1. w-AlN(0001) capacitor (Cr(001) electrodes, shorted, V = 0), 8 cation planes thick, bcc Cr strained to fit the film, abrupt single-domain model: r2SCAN+rVV10 (remark: not checked against measurements; sensitive to spin) mid-film electric displacement 135.2 μC cm⁻²
2. short-circuited capacitor of tetragonal P4mm BaTiO₃ (001) between a SrO-terminated SrRuO₃(001) bottom electrode and an Au(001) top electrode, 17 cation planes thick, ending in TiO2, cubic perovskite SrRuO3 and fcc Au strained to fit the film, abrupt single-domain model, polarized away from the top interface: r2SCAN+rVV10 (remark: not checked against measurements; sensitive to the k-mesh; a band edge is near the Fermi level in r2SCAN+rVV10, so carriers may spill into the film) mid-film electric displacement 33.4 μC cm⁻²
3. short-circuited capacitor of tetragonal P4mm PbTiO₃ (001) between a SrO-terminated SrRuO₃(001) bottom electrode and an Ag(001) top electrode, 17 cation planes thick, ending in TiO2, cubic perovskite SrRuO3 and fcc Ag strained to fit the film, abrupt single-domain model, polarized away from the top interface, reached by spontaneous reversal from the opposite polarity: r2SCAN+rVV10 (remark: not checked against measurements; the top electrode is strained by up to 5.0%; sensitive to the k-mesh; carriers spilled into the film in r2SCAN+rVV10, so barriers and fields reflect a pinned band edge, not the interface) mid-film electric displacement 65.4 μC cm⁻²